Computed values

Compound  Space group  Theory  Magnetic moment per atom [μ_B/atom]
CrPd2Cu2  C2/m  DFT-r2SCAN  0.00